With r2SCAN, we obtain for an O atom (bonded to 3 In; 3.34 Å from the defect) at interstitial H (charge -1; as a hydroxyl; nearest metals Ga at 2.3 Å, Zn at 2.6 Å, In at 2.8 Å, In at 2.8 Å and Zn at 2.9 Å) in low-density non-crystalline InGaZnO4 (mass density 5.53 g/cm³) (remark: not checked against measurements; a learned potential made the glass; it may ionize in a larger cell; metals trap two of the electrons, and in HSE06 such forms are almost never as stable as charge +1; includes a lasting rearrangement of the glass; without the cell's charged background, about 0.2 eV higher per unit of positive charge; with the core hole its sign may differ) an initial-state contribution to the O 1s binding energy shift from the average over O atoms in the defect-free film of -0.81 eV and an initial-state O 1s core-level binding energy shift relative to the same atom in the defect-free structure of -0.16 eV.